At the GGA-PBEsol level, Sc2InGaO6 [R3] (+1% biaxial strain in the (0001) plane) shows a volume of 11.5 Å³ per atom.
At the GGA-PBEsol level, rhombohedral Ge$_{3}$Si$_{3}$N$_{8}$ [R3] (-2.4% biaxial strain in the (10-10) plane) (remark: doubtful) shows a hole mass (harmonic mean over directions) of 1.360 m_e and an energy relative to the unstrained cell of 17.19 meV/atom.
At the GGA-PBEsol level, triclinic Si$_{2}$GeN$_{4}$ [P1] (+1% uniaxial strain along [010]) shows a volume of 11.2 Å³ per atom.
At the DFT-LDA level, tetragonal Sn$_{2}$ZnO$_{3}$ [P4mm] shows a calculated smallest direct gap of 1.510 eV.
According to optB88-vdW, trigonal InGa$_{3}$B$_{2}$N$_{6}$ [P3m1] has a volume of 10.6 Å³ per atom.
At the GGA-PBE level, orthorhombic PZT 50/50 [Pmm2] shows a volume of 14.0 Å³ per atom.
At the PET-OMat-S (machine-learned potential) level, tetragonal AgIn [P4/mmm] (+3.6% biaxial strain in the (001) plane) (remark: without LO-TO splitting) shows a highest zone-center phonon frequency of 106 cm⁻¹.
According to GGA-PBEsol, Cs3RbLi2In2Cl12 [R3m] has a volume of 27.1 Å³ per atom.